Ta4NbCN4 in P3m1 / AM05 / D(E) averaged from about 0.4 eV below to about 0.4 eV above E_F 0.317 states/eV per atom
NiAlNO in P4/nmm, (101) face, 6.3 Å film / HSE06 / ionisation energy 4.30 eV
LaIrAl6 in P4/mmm, neutral Ir vacancy, 32-atom cell / HSE06 / D(E) averaged from about 0.4 eV below to about 0.4 eV above E_F 0.258 states/eV per atom
AuAg3 in Cmcm, (001) face, 7.1 Å film / r2SCAN / specific surface energy 0.92 J m-2